KLaMg₄P₄ (P2/c) by HSE06 → calculated band gap 1.78 eV
Tl₂MnTe₂ (Ibam) by r2SCAN+rVV10 → calculated band gap 1.24 eV